## P replacing Si at the Σ3 (111)[1-10] symmetrical tilt grain boundary in C1 NiSi₂, substitutional at the most open Si site, one solute per 0.88 nm²
DFT-r2SCAN results
remark: not checked against measurements
segregation energy relative to a substitutional site in bulk NiSi₂ (negative = favorable segregation): -0.95 eV

## amorphous In-Ga-Zn oxide (In:Ga:Zn = 3:1:1), Ga atom (bonded to 4 O; 3.03 Å from the defect) at an O vacancy with one H 3.6 Å away (charge -1; as H on metal; the missing O was bonded to 3 In; the metals nearest to the vacant site are Ga at 1.7 Å, In at 1.7 Å, In at 2.3 Å, In at 3.1 Å and In at 3.1 Å)
DFT-r2SCAN results
remark: not checked against measurements; a learned potential made the glass; it may ionize in a larger cell; metals trap two of the electrons, and in HSE06 such forms are almost never as stable as charge +1; without the cell's charged background, about 0.2 eV higher per unit of positive charge; with the core hole its sign may differ
ΔEB(Ga 1s, initial state) with respect to the pristine-film Ga average: -0.12 eV
change in the atom's initial-state Ga 1s binding energy on introducing the defect: -0.03 eV

## (101) face of alpha-cristobalite SiO₂ carrying 4.9 hydroxyls per square nanometre as single silanols, N atom (in C8H17N2Ni; bonded to 2 C and Ni; accepting an H bond from O; one of 2 alike) of the adsorbed product of the step O-H* + Ni(iPr-amd)2 → O-Ni(iPr-amd)* + HiPr-amd (iPr-amd = N,N'-diisopropylacetamidinato), adsorbate coverage of 0.61 per nm²
PBEsol ΔSCF on r2SCAN+rVV10 geometries results
remark: not checked against measurements; the product may have lower forms
N 1s core-level shift with respect to N bound to 3 H atoms in gaseous NH₃: -1.67 eV

## amorphous InGaZnO_x (In/Ga/Zn molar ratio 1/1/4), O atom (bonded to 2 Ga and 2 Zn; 2.60 Å from the defect) at an O vacancy with one H 3.8 Å away (charge -1; as H on metal; the missing O was bonded to 1 In, 1 Ga and 2 Zn; the metals nearest to the vacant site are Zn at 1.6 Å, In at 1.6 Å, Zn at 2.1 Å, Zn at 2.4 Å and Ga at 2.9 Å)
HSE06 on r2SCAN geometries results
remark: such values missed their lab check; a learned potential made the glass; it may ionize in a larger cell; metals trap two of the electrons, and in HSE06 such forms are almost never as stable as charge +1
¹⁷O C_Q: 3.40 MHz

## initially bare Si₀.₅Ge₀.₅(100)-p(2×2) with buckled dimers after adsorption of 9.8 Br per nm², reaction 1/2 Br2(g) → Br(surface), surface area of 1.23 nm² per cell
rev-vdW-DF2//r2SCAN+rVV10 results
remark: r2SCAN+rVV10 missed its lab check on metals; a rebuilt layer, which a real surface needn't reach; one random arrangement of the alloy
mean energy of reaction for building up this coverage from zero: -1.62 eV
mean energy change of the reaction on going from 8.2 nm⁻² to this coverage: -1.10 eV

## Ir(111) (clean surface), C atom (bonded to O and Co; one of 2 alike) of intact adsorbed dicobalt hexacarbonyl tert-butylacetylene, adsorbate coverage of 0.63 per nm²
RPBE ΔSCF on r2SCAN+rVV10 geometries results
remark: not checked against measurements; partly dissociated, with a bond stretched by over 18%; at best metastable, as a reacted form is lower
core-level C 1s binding-energy shift (relative to C bonded to O and Co in gaseous CCTBA, a mean over 6 such atoms, after adding the adsorbate-free surface's work function): -1.96 eV

## molybdenum phosphide (space group No. 187), diffusion of interstitial Mn
PBEsol on r2SCAN geometries results
Mn magnetic moment at the saddle point: 1.29 Bohr magnetons

## amorphous Al₂O₃ with 7.2 OH groups/nm², C atom (bonded to 3 H and C; one of 4 alike) of intact adsorbed Si(OEt)4, adsorbate coverage of 0.45 per nm²
HSE06 ΔSCF on r2SCAN+rVV10 geometries results
remark: not checked against measurements; one small patch, and a learned potential made the glass; the surface is metastable, as it has a lower form
ΔBE(C 1s) relative to the C bonded to 3 H and C in gaseous tetraethyl orthosilicate: 0.08 eV